r²SCAN gives H_i in amorphous InGaZnO4 (168-atom supercell, sample 2, EF at the CBM, referenced to ½H2) (remark: a learned potential made the glass; not checked against measurements) a formation energy at the most stable site (charge +1) of -1.16 eV and a formation energy at the most stable site (charge -1, counting only the hydride at -1) of 0.76 eV.